{"compound": "CoRhW2", "space_group": "I4/mmm", "system": "Al_Co, 1 in every 8 substituted", "method": "optB86b-vdW", "density of electronic states g(E) within roughly 0.4 eV on either side of the Fermi level [states/eV per atom]": 0.668}
{"compound": "A15 AuTa3", "method": "vdW-DF2", "density of electronic states g(E) within roughly 0.4 eV on either side of the Fermi level [states/eV per atom]": 1.126}
{"compound": "Hf4Nb2TiC7", "space_group": "Imm2", "system": "N substituting for C (site 3 of 7), 1 in 14", "method": "DFT-HSE06", "density of electronic states g(E) within roughly 0.4 eV on either side of the Fermi level [states/eV per atom]": 0.194}
{"compound": "ErH3", "space_group": "P-3c1", "system": "neutral H vacancy (9-fold site), 24-atom cell", "method": "DFT-PBEsol", "density of electronic states g(E) within roughly 0.4 eV on either side of the Fermi level [states/eV per atom]": 0.989, "spin polarization P close to the Fermi level [%]": -96.79, "total spin moment per cell [μ_B]": 16.6, "largest on-site spin moment [μ_B]": 2.711}
{"compound": "K3Nb2O9Zr", "space_group": "P-3m1", "method": "r²SCAN+D3(BJ)+SOC", "density of electronic states g(E) within roughly 0.4 eV on either side of the Fermi level [states/eV per atom]": 0.389}
{"compound": "Pt4Se5Te5Ti", "space_group": "P3m1", "system": "Br_Te (site 2 of 5), 1 in every 15 substituted", "method": "DFT-r2SCAN", "density of electronic states g(E) within roughly 0.4 eV on either side of the Fermi level [states/eV per atom]": 0.371, "spin polarization P close to the Fermi level [%]": 8.14, "total spin moment per cell [μ_B]": 0.322, "largest on-site spin moment [μ_B]": 0.135}
{"compound": "AuF12Sb2", "space_group": "P-1", "system": "V_F^{0} (site 3 of 6), 30-atom supercell", "method": "rVV10", "remark": "doubtful: a missing or small moment may come from starting with too little spin, or none", "density of electronic states g(E) within roughly 0.4 eV on either side of the Fermi level [states/eV per atom]": 0.209}
{"compound": "Ta5GaSi2", "space_group": "I4/mcm", "system": "neutral Ta vacancy (4-fold site), 32-atom cell", "method": "DFT-HSE06", "density of electronic states g(E) within roughly 0.4 eV on either side of the Fermi level [states/eV per atom]": 0.284}